Simulation summary

formula	space group	theory	remark	average nearest-neighbour interatomic distance [Å]	unit cell dimension a [Å]	length of lattice vector c [Å]
Au8Pb3Ge	P-4m2	r2SCAN	doubtful: the k-mesh, or the interpolation on it, may be too coarse	2.948	5.652	7.950